DFT results

Q: What does r2SCAN give for a Ga atom (bonded to 4 O; 3.12 Å from the defect) at an O vacancy (charge +2; the missing O was bonded to 1 In, 1 Ga and 1 Zn; nearest metals In at 1.9 Å, Zn at 2.0 Å, Ga at 2.5 Å, Ga at 3.1 Å and Ga at 3.3 Å) in amorphous InGaZnO4 (cooled at 270 K/ps) (remark: such values missed their lab check; a learned potential made the glass)?
A: The ⁷¹Ga C_Q is 28.5 MHz and the EFG asymmetry parameter η is 0.64.